Compound & Symmetry & Theory & Formation energy referenced to the I4/mmm phases of Cs$_{2}$TaCl$_{4}$I$_{2}$ and Cs$_{2}$TaBr$_{4}$I$_{2}$ [meV/atom] \\
\hline
orthorhombic Br$_{2}$Cl$_{2}$Cs$_{2}$I$_{2}$Ta & Fmmm & r2SCAN+SOC & -1.278 \\
orthorhombic BrCl$_{3}$Cs$_{2}$I$_{2}$Ta & Fmm2 & HSE06 & -11.25 \\